DFT results

| crystal | case | functional | remark | result |
|---|---|---|---|---|
| gaseous Ir(acac)3⁻ | anion of: tris(acetylacetonato)iridium | ωB97M-V//ωB97X-D3(BJ) | the ion is at best metastable | multiplicity of the electronic ground state 2 |
| gaseous CoCp2⁻ | anion of: bis(cyclopentadienyl)cobalt | ωB97M-V//ωB97X-D3(BJ) | - | multiplicity of the electronic ground state 3 |
| gaseous Mo(acac)3 | acac: acetylacetonate | ωB97M-V//PBE0-D3(BJ) | - | ground-state spin multiplicity (2S+1) 4 |
| gaseous ZrI⁻ | anion of: zirconium monoiodide | ωB97M-V//ωB97X-D3(BJ) | - | multiplicity of the electronic ground state 3 |
| gaseous FeOF⁺ | cation of: fluorooxoiron | ωB97M-V//ωB97X-D3(BJ) | a ground state's spin is unsure | multiplicity of the electronic ground state 5 |
| gaseous NI2 | - | ωB97M-V//PBE0-D3(BJ) | - | ground-state spin multiplicity (2S+1) 2 |
| gaseous Pd(allyl)2 | - | ωB97M-V//PBE0-D3(BJ) | - | ground-state spin multiplicity (2S+1) 1 |
| gaseous MnO2⁺ | cation of: manganese dioxide | ωB97M-V//ωB97X-D3(BJ) | a ground state's spin is unsure | multiplicity of the electronic ground state 3 |
| gaseous Ti(NH2)(NMe2)2⁺ | cation of: amidobis(dimethylamido)titanium | ωB97M-V//ωB97X-D3(BJ) | - | multiplicity of the electronic ground state 1 |
| gaseous Rh(allyl)(CO)3 | - | ωB97M-V//PBE0-D3(BJ) | - | ground-state spin multiplicity (2S+1) 1 |
| gaseous HfBr⁺ | cation of: hafnium monobromide | ωB97M-V//ωB97X-D3(BJ) | spin-contaminated | multiplicity of the electronic ground state 1 |
| gaseous ZnBr | - | ωB97M-V//PBE0-D3(BJ) | - | ground-state spin multiplicity (2S+1) 2 |
| gaseous Fe(allyl)⁻ | anion of: (allyl)iron | ωB97M-V//ωB97X-D3(BJ) | - | multiplicity of the electronic ground state 5 |
| gaseous MnMe2⁻ | anion of: dimethylmanganese | ωB97M-V//ωB97X-D3(BJ) | - | multiplicity of the electronic ground state 5 |
| gaseous MoCl3(OMe) | name: trichloro(methoxo)molybdenum | ωB97M-V//ωB97X-D3(BJ) | - | multiplicity of the electronic ground state 3 |
| gaseous Ru(thd)2 | thd: 2,2,6,6-tetramethyl-3,5-heptanedionato | ωB97M-V//PBE0-D3(BJ) | - | ground-state spin multiplicity (2S+1) 3 |
| gaseous ZrCl(OMe)⁻ | anion of: chloro(methoxo)zirconium | ωB97M-V//ωB97X-D3(BJ) | - | multiplicity of the electronic ground state 2 |
| gaseous PdMe2(PMe3)2 | - | ωB97M-V//PBE0-D3(BJ) | - | ground-state spin multiplicity (2S+1) 1 |
| gaseous Mo(OOH)Cl4 | - | ωB97M-V//ωB97X-D3(BJ) | - | ground-state spin multiplicity (2S+1) 2 |
| gaseous PtBr2 | name: platinum dibromide | ωB97M-V//ωB97X-D3(BJ) | - | multiplicity of the electronic ground state 3 |
| gaseous MnH⁺ | cation of: manganese monohydride | ωB97M-V//ωB97X-D3(BJ) | - | multiplicity of the electronic ground state 6 |
| gaseous RuO2H2⁻ | anion of: dihydridodioxoruthenium | ωB97M-V//ωB97X-D3(BJ) | - | multiplicity of the electronic ground state 2 |
| gaseous SiFI | name: fluoroiodosilylene | ωB97M-V//ωB97X-D3(BJ) | - | multiplicity of the electronic ground state 1 |
| gaseous FeBr(CO)2 | name: bromodicarbonyliron | ωB97M-V//ωB97X-D3(BJ) | a ground state's spin is unsure | multiplicity of the electronic ground state 4 |